Computed values

compound & symmetry & theory & result \\
\hline
Ge$_{2}$SnClF$_{7}$ & Cm, #8 & rev-vdW-DF2 & ΔH$_{f}$ -2.12 eV/atom \\
CsNaTlSb & R3m & DFT-HSE06 & harmonic mean of the directional hole effective masses 0.440 m₀ \\